Computed values

At the a learned potential, on slabs that it relaxed and DFT didn't level, magnesium nitrate (Mg(NO₃)₂) in Pa-3 shows a mean surface energy of the equilibrium shape, from slabs that a learned potential relaxed and DFT didn't of 0.35 J/m², a share of the equilibrium shape on its main form of face, from slabs that a learned potential relaxed and DFT didn't of 87 %, a flatness of the equilibrium shape, from slabs that a learned potential relaxed and DFT didn't of 1, an elongation of the equilibrium shape, from slabs that a learned potential relaxed and DFT didn't of 1 and a sphericity of the equilibrium shape, from slabs that a learned potential relaxed and DFT didn't of 0.89.
At the DFT (r2SCAN) level, SnPbPt₆ in Fm-3m shows a formation energy of -0.25 eV per atom.
At the r2SCAN, against HSE06's band edges level, a H interstitial defect (Hᵢ) in Be₂Tm₂O₅ in P-1 (remark: 4f levels left out) shows a defect's donor level, below the conduction-band bottom of 1.89 eV, a defect's acceptor level, above the valence-band top of 3.79 eV, a defect's deepest level, from the nearer band edge of 1.89 eV and a formation energy of interstitial H⁺ at the valence-band top, from H2 gas of -2.44 eV.
According to DFT-PBEsol, ZrScN₂ in Cmmm has a shear modulus of 177 GPa and a Young's modulus of 428 GPa.
At the DFT (r2SCAN) level, Ga₂Nb₂GeSi in Amm2 shows a net magnetic moment of 0.00 μB per atom.
At the r2SCAN+rVV10 level, a neutral I monovacancy (V_I) in AgCs₄I₃ in P4/mmm (remark: unsure) shows a change of the net moment by a vacancy of 0.00 μB.
According to DFT (r2SCAN), ScRhO3 in P21/c has a volume of 10.7 Å³ per atom.
At the DFT (r2SCAN) level, NiW4S8 in P-3m1 shows a density of 7.65 g/cm³, an energy above competing phases of 53 meV/atom and a cohesive energy of 5.41 eV/atom.
At the hybrid DFT (HSE06) level, B₂AsP in Cmmm shows a theoretical least direct gap of 1.89 eV and a theoretical band gap with spin-orbit coupling of 1.15 eV.
According to DFT (r2SCAN), TaThN₃ in Pm-3m has a volume of 13.2 Å³ per atom.
According to DFT (r2SCAN), MnFeCoSb in P21/m has a shear modulus of 38 GPa and a Young's modulus of 101 GPa.
At the r2SCAN+rVV10 level, Nb₆Sr₁₀O₂₅ in P-6 shows a density of 4.32 g/cm³, an energy above competing phases of 108 meV/atom and a cohesive energy of 6.35 eV/atom.
According to the RPA on formation and cohesion (on r2SCAN's orbitals), BiCuCa in P6₃/mmc has a formation energy by the RPA of -0.58 eV per atom and a cohesive energy by the RPA of 3.02 eV per atom.
According to DFT (r2SCAN), Ta₇Hf₉N₂₄ in R-3 has a shear modulus of 119 GPa and a Young's modulus of 310 GPa.
At the DFT (r2SCAN) level, BeMn₁₅Ca₈P₁₆ in P3m1 shows a theoretical band gap of 0.48 eV.
According to DFT-PBEsol, Ni2PtGa in P4/mmm has a net magnetic moment of 0.15 μB per atom.
According to HSEsol, CdMg₂H₆ in P4₂/mnm has a formation energy of -0.07 eV per atom.
According to r2SCAN+rVV10, Sr7RuBi2 in Cmc21 has a volume of 38.8 Å³ per atom.
At the r2SCAN+U level, the (112) surface plane of ferric arsenate (FeAsO₄) in Cmcm shows a surface energy of 0.53 J/m².
At the the study of a defect (r2SCAN+rVV10, against HSE06's band edges, with one trapped carrier's self-interaction removed) level, K on Ba's site in Na2LiBa4AgTe4F4 in P222 shows a defect's formation energy in mid-gap, under the growth that favours it of -0.31 eV.
According to DFT (r2SCAN), Zn₁₆Mg₁₀CuLiTe₂₇ in R3m has a volume of 29.9 Å³ per atom.
According to DFT (r2SCAN), Ni₂AcAs₂ in I4/mmm has a density of 8.78 g/cm³, an energy above competing phases of 38 meV/atom, a cohesive energy of 4.56 eV/atom and a states at Fermi level of 0.61 per eV per atom.
According to r2SCAN+rVV10, Sn₂SeS in Pmc2₁ has a shear modulus of 21 GPa and a Young's modulus of 51 GPa.
According to hybrid DFT (HSE06), InTl₃O₆ in R-3 has a net magnetic moment of 0.00 μB per atom.
According to DFT (r2SCAN), V2Ga2C in P-3m1 has a formation energy of -0.35 eV per atom.
According to DFT (r2SCAN), the (100) surface plane of Li₂GeOSe₂ in Cmc2₁ has a surface energy of 0.08 J/m².
According to the study of a defect (r2SCAN+rVV10, against HSE06's band edges), substitutional N on the O site (N_O) in AgK₅O₂S in P4/mmm has a dopant's formation energy in mid-gap of 2.99 eV.
At the r2SCAN+rVV10 level, Ga₁₀Se₁₃ in R3 shows a formation energy of -0.67 eV per atom.
According to hybrid DFT (HSE06), Ca2MgTeO6 in R3 has a theoretical least direct gap of 5.61 eV, a density of 4.31 g/cm³ and an energy above competing phases of 45 meV/atom.
According to rev-vdW-DF2, gallium(II) sulfide (GaS) in P-3c1 has a formation energy of -0.67 eV per atom. Experiment gives GaS (P63/mmc) a formation enthalpy of -209.3 kJ/mol (298 K).
At the DFT (r2SCAN) level, the (001) surface of MnPd4I in I4/mmm shows a work function of 4.91 eV.
At the DFT (r2SCAN) level, Zr₃₅La in P6/mmm shows a volume of 23.5 Å³ per atom.